First-principles data

Task: estimate the LDA on r²SCAN+rVV10 geometries result for an unsupported 6-cation-layer Hf0.5Zr0.5O2 (-111) slab cleaved from the monoclinic P21/c phase (Hf and Zr in alternate planes, 2×1 cell, bare, doped with 2 La for Hf and 1 O vacancy per 88 Å² cell, dopants in the second cation layer) (remark: the same calculation in r2SCAN+rVV10 missed its lab check).
Answer: segregation energy relative to the film center (negative if favorable) -0.201 eV per La

Q: What does r²SCAN on r²SCAN+rVV10 geometries give for an unsupported 6-cation-layer (111) slab cleaved from ferroelectric o-HfO2 (Pca21) (polar axis c, 1×2 cell, with 2 × (OH⁻ added on the positive face and H⁺ added on the negative face), doped with 2 La for Hf and 1 O vacancy per 90 Å² cell, dopants in the outermost cation layer at the polarization's negative face) (remark: the same calculation in r2SCAN+rVV10 missed its lab check; includes a lasting rearrangement of the host)?
A: The segregation energy relative to the film center (negative if favorable) is -1.822 eV per La.

Q: What does PBEsol on r²SCAN+rVV10 geometries give for a freestanding (110)-oriented rutile TiO2 (P42/mnm) film 6 cation layers thick (2×1 cell, bare, doped with 1 La for Ti and 1 interstitial H per 38 Å² cell, dopants in the outermost cation layer) (remark: the same calculation in r2SCAN+rVV10 missed its lab check)?
A: The segregation energy relative to the film center (negative if favorable) is -1.518 eV per La.